First-principles data

* oxygen vacancy (V_O) close to the interface between amorphous SiO2 and amorphous InGaZnO4 (model 2), site in the amorphous InGaZnO4 film, 2.3 Å off interface 1, bonds to 1 gallium, 1 indium and 1 zinc: r2SCAN (remark: one site in one model; shallow levels aren't counted; the defect moves or rebonds away from this site; a lower structure may be missing) stable charge state q for any E_F in the a-InGaZnO4 gap 2 e
* an O vacancy with added 2 F near the interface of amorphous Al2O3 on amorphous InGaZnO4, 0.4 Å into the amorphous Al2O3 from interface 2: r2SCAN (remark: one site in one model; shallow levels aren't counted; includes a wider rearrangement of the stack) stable charge state q for any E_F in the a-InGaZnO4 gap 0.00 e
* oxygen vacancy near the a-HfO2/a-InGaZnO4 interface, at a depth of 3.7 Å in amorphous HfO2 from interface 1, 4-fold coordinated by Hf: TASK (remark: one site in one model; shallow levels aren't counted; a lower structure may be missing) stable charge state q for any E_F in the a-InGaZnO4 gap 2 e